Computed values

Crystal  Space group  Case  Method  Remark  Computed band gap [eV]
NbOI2  -  freestanding sheet  DFT (PBEsol)  doubtful  0.86
Sc2In2AlN5  Imm2  +4.5% shear strain between [100] and [010]  DFT (PBE)  -  1.25